Simulation summary

- L12 TiCo3(111) surface (space group Pm-3m), 6.1-Å-thick slab: DFT (PBEsol) surface energy 2.64 J/m2
- Ag2 In1(11-20) surface (space group R3m), 9.1-Å-thick slab: revPBE+D3(BJ) (remark: doubtful: it includes the strain energy of another functional's geometry) surface energy 1.38 J/m2